First-principles data

Calculations on the reaction Al* + 3 F* + HNMe2(g) → Al vacancy + AlF2(NMe2)(g) + HF(g) at a top Al atom (originally bonded to 5 F) on α-AlF3(01-12), five-coordinated site (1.92 nm² surface cell) with rev-vdW-DF2//r2SCAN+rVV10 (remark: r2SCAN+rVV10 missed its lab check on which materials etch) yield an overall reaction energy per removed atom of 5.60 eV.
Calculations on B-site Cr (CrB) in zinc-blende BP (defect charge +1, spin moment 2 μB, concentration 1·10²⁰ cm⁻³, neglecting scattering by free electrons and holes) with HSE06 (partly with r2SCAN force constants) + T-matrix and Boltzmann transport (remark: the same calculation in r2SCAN missed its lab check on dopants that give free carriers; leaves out scattering by the defect's spin or reorientation; from a small supercell, whose images affect the defect strongly) yield a mean inverse phonon lifetime at 1.5 THz from the defect mass difference alone of 0.063 ns⁻¹, a mean inverse phonon lifetime at 2 THz from the defect mass difference alone of 0.22 ns⁻¹, a mean inverse phonon lifetime at 3 THz from the defect mass difference alone of 1.4 ns⁻¹, a mean inverse phonon lifetime at 4 THz from the defect mass difference alone of 6.6 ns⁻¹, a mean inverse phonon lifetime at 6 THz from the defect mass difference alone of 120 ns⁻¹ and a mean inverse phonon lifetime at 8 THz from the defect mass difference alone of 81 ns⁻¹.
Calculations on interstitial O in amorphous In-Ga-Zn oxide (In:Ga:Zn = 5:1:3) (at a site where it rests at charge 0 as a peroxide ion, with O bonded to Zn at 1.97 Å, In at 2.35 Å, and O bonded to In at 2.11 Å, In at 2.16 Å) with HSE06 (relaxed in HSE06) (remark: a learned potential made the glass; not checked against measurements, and a related check on crystals missed; one site in one model) yield a defect correlation energy U_eff of -0.28 eV.
With r2SCAN-D4//ωB97X-D3(BJ), we obtain for the reaction Mn(OH)2(g) + e⁻ → Mn(OH)(g) + OH⁻(g) (remark: not checked against measurements) a thermodynamic threshold (T = 0 K) of 2.65 eV.
Calculations on the gas-phase reaction WCl5 + HOSiH2OSiH2OH → W(OSiH2OSiH2OH)Cl4 + HCl (second reactant: a molecular model of a pair of neighbouring silanols; surface modeled: silica) with transition-state theory with Eckart tunneling on ωB97M-V//ωB97X-D3(BJ) (remark: not checked against measurements; a proton relay through the neighboring OH wasn't searched, and can be far lower; overstated, as the saddle lies below the reactants; strong spin-orbit coupling is left out) yield a log10 of the bimolecular rate constant in cm³/(molecule·s) at 100 °C (high-pressure limit) of -13.8, a log10 of the bimolecular rate constant in cm³/(molecule·s) at 200 °C (high-pressure limit) of -14.2, a log10 of the bimolecular rate constant in cm³/(molecule·s) at 300 °C (high-pressure limit) of -14.5 and a log10 of the bimolecular rate constant in cm³/(molecule·s) at 400 °C (high-pressure limit) of -14.7.
With LAK ΔSCF on r2SCAN geometries, we obtain for an O atom (neighbours Ga at 1.80 Å (which has 4 O), Ga at 1.90 Å (6 O), Zn at 1.99 Å (4 O)) in amorphous Ga-Zn-O with Ga:Zn = 2:1 (defect-free quenched configuration #2) (remark: not checked against measurements; a learned potential made the glass) a XPS chemical shift ΔEb of the O 1s level relative to its mean in the defect-free film of -0.54 eV.
Calculations on [SbCl(OH)5]⁻(aq) (six-coordinate octahedral, total spin 0) with ωB97M-V/SMD//B3LYP-D4 with no outer waters yield a Sb partial atomic charge (IAO) of 2.28 e, an intrinsic atomic orbital (IAO) partial charge of the Cl ligand of -0.56 e, a ⟨q_IAO⟩ of the OH ligands of -0.54 e and an IAO partial charge of the most positively charged hydrogen atom of 0.398 e.
Calculations on an In atom (neighbours O at 2.08, 2.18, 2.22 and 2.24 Å; H at 1.80 Å; nearest metal Zn at 3.00 Å; 1.8 Å from the defect) at an O vacancy holding two H (charge 0; as two H on metals; the missing O was bonded to 2 In and 1 Zn; nearest metals Zn at 1.9 Å, In at 2.0 Å, In at 2.1 Å, In at 3.1 Å and In at 3.4 Å) in amorphous In-Zn oxide (In:Zn = 1:1) with HSE06 on r2SCAN geometries (remark: such values missed their lab check, which had only other elements; a learned potential made the glass; includes a lasting rearrangement of the glass) yield a C_Q (e²qQ/h) of ¹¹⁵In of -233 MHz and an asymmetry ηQ of the quadrupole coupling tensor of 0.18.